Computed values

Formula  Space group  Method  Result
trigonal HgMg4O6Zn  P-3m1  PBEsol  theoretical smallest valence-to-conduction band gap at the same k-point 1.171 eV
tetragonal CdPPt5  P4/mmm  r2SCAN+D3(BJ)-ATM  volume per atom 15.6 A^3/atom